DFT results

Na4CuPdF8 in P-1, -1.6% biaxial strain in the (100) plane by r²SCAN => longest Na–neighbour distance in the first coordination sphere 2.574 angstrom
NaH2AlCO5 in Imma by PBEsol => longest Na–neighbour distance in the first coordination sphere 2.452 angstrom